DFT results

With TASK on r2SCAN geometries, we obtain for N-substituted InP (F-43m, 1.56% N occupancy on the P site, 3.1×10²⁰ cm⁻³) (periodically arranged neutral impurities, cell dimensions from r2SCAN+rVV10 for the undoped crystal, no spin-orbit interaction) (remark: not checked against measurements) an EV(doped) − EV(undoped) with the host cores aligned of -0.013 eV, an unfolded weight at the valence band edge Ev of 98 %, a projection of the VBM state onto N of 0.6 %, a doping-induced conduction band edge shift (aligned at the host cores) of -0.411 eV, a spectral weight retained by the conduction band edge of 51 % and a N-projected weight of the conduction-band edge of 6.2 %.